Calculated properties

MnAu2Sn3 (R-3c); r2SCAN meta-GGA; ρ_calc: 9.98 g/cm3; E_hull (compound itself excluded from the hull): 72 meV/atom; cohesive energy (E_coh): 3.41 eV/atom; DOS at the Fermi level: 0.38 per eV per atom
Ga7C (P-3m1); r2SCAN meta-GGA; ρ_calc: 6.20 g/cm3; E_hull (compound itself excluded from the hull): 224 meV/atom; cohesive energy (E_coh): 3.21 eV/atom; DOS at the Fermi level: 0.31 per eV per atom